DFT results

We ran PET-OMat-S (machine-learned potential) on LaNi4In6 [I-42m] (remark: without LO-TO splitting) and found that its maximum zone-center phonon frequency (no LO-TO splitting) is 240 cm⁻¹.

We ran PBEsol on NiPdZn10 [Imm2] and found that its bulk modulus B is 120 GPa.

We ran r2SCAN on H2InPO5(001) surface [P-1] (13.0 Å thick film) and found that its ionization potential is 7.59 eV.

When the (11-20) surface of BaAlSnH [P3m1] (6.9 Å film) is calculated with r2SCAN+rVV10, the ionization potential is 3.94 eV.

When Nb substituting for W (next to 6 S) in WSSe [P-6m2] (1 in 8) is calculated with r2SCAN+D3(BJ), the length of lattice vector a is 3.259 Å, the c is 12.57 Å, the average distance from the dopant site to its 6 nearest neighbors is 2.454 Å and the ΔV_atom/V_atom is 0.350 %.

When MnFe [P-6m2] is calculated with AM05, the N(E) within ~0.4 eV of EF is 1.186 states/eV per atom.

When the point defect Li_Zn in Nb4ZnSnC2 [P-6m2] (1 out of 4) is calculated with PET-OMat-S (machine-learned potential), the ΔE_sub is 0.86 eV.

We ran HSE06 on Ti3Cu2Al4(010) surface [C2/m] (6.4 Å thick film) and found that its WF is 4.52 eV.